When T2-MgAl2C2 [P-3m1] ((11-20) in-plane biaxial strain of +1.6%) is calculated with DFT (PBEsol), the longitudinal speed of sound in a polycrystal is 9.079 km/s, the transverse speed of sound in a polycrystal is 5.439 km/s and the elastic Debye temperature is 789.7 K.